DFT results

Crystal, Space group, Theory, Electron occupation of the 5d subshell per mercury atom, Centroid of the occupied Hg 5d PDOS (E_F = 0) [eV], Electron occupation of the 4d subshell per palladium atom, Centroid of the occupied Pd 4d PDOS (E_F = 0) [eV], Electron occupation of the 2p subshell per fluorine atom, Centroid of the occupied F 2p PDOS (E_F = 0) [eV]
HgPd4F12 (mercury palladium fluoride), I4/mmm, r2SCAN, 9.9, -5.40, 8.1, -2.57, 5.6, -4.40